* t-Hf0.5Zr0.5O2:Mg (P42/nmc) with 3.12% Mg on the cation sublattice and 1.56% charge-compensating V_O on the O sublattice, fully relaxed, single Zr16Hf15MgO63 SQS: hybrid DFT (HSE06) (remark: not checked against measurements) calculated Eg (counting any defect levels) 5.79 eV
* gadolinium-doped zinc blende AlN, 33.3 at.% on the cation sublattice, fully relaxed, single Al32Gd16N48 SQS: DFT-LDA (remark: the same calculation in HSE06 missed its lab check; 4f levels left out) calculated Eg (counting any defect levels) 2.49 eV
* wz-ZnO with a cation-site Cd concentration of 16.7%, fully relaxed, single Zn40Cd8O48 SQS: hybrid DFT (HSE06) (remark: this method missed its lab check) calculated Eg (counting any defect levels) 2.15 eV
* orthorhombic Pca2_1 ZrO2 doped with Si on 6.25% of the cation sites, with uncompensated vacancies on 1.56% of the O sites, fully relaxed, single Zr30Si2O63 SQS: hybrid DFT (HSE06) (remark: not checked against measurements) calculated Eg (counting any defect levels) 2.17 eV
* wurtzite AlN with Sc on 41.7% of the cation sites, (0001) film at +1% biaxial strain, one quasi-random Al28Sc20N48 cell: DFT (PBEsol) (remark: the same calculation in HSE06 missed its lab check) calculated Eg (counting any defect levels) 2.60 eV
* LaScO3 (perovskite), P21/c film in (111) orientation, strained -2% along both in-plane directions: HSE06 on r2SCAN+rVV10 geometries (remark: not checked against measurements) calculated Eg 5.85 eV
* tetragonal (P42/nmc) ZrO2 with Ge on 6.25% of the cation sites, with the dopants filling adjacent cation planes in turn, normal to the polar phase's c axis, stress-free, Zr30Ge2O64 cell: hybrid DFT (HSE06) (remark: not checked against measurements) calculated Eg (counting any defect levels) 5.82 eV
* vacancy-compensated Fe-doped Hf0.5Zr0.5O2 (monoclinic, P21/c) with 18.8% Fe on cation sites and 4.69% vacancies on O sites, fully relaxed, single Hf13Zr13Fe6O61 SQS: HSE06 on r2SCAN+rVV10 geometries (remark: not checked against measurements; an electronic state is unsure) calculated Eg (counting any defect levels) 3.32 eV